Simulation summary

Crystal & Space group & System & Method & E$_{vac}$ − E$_{CBM}$ [eV] \\
\hline
CuPt-ordered In$_{0.5}$Ga$_{0.5}$As & R3m & (11$\bar{2}$0) surface, 6.3 Å film & HSEsol & 4.47 \\
β-sodium aluminate & - & (010) surface, 7.1 Å film & DFT (PBE) & 2.70 \\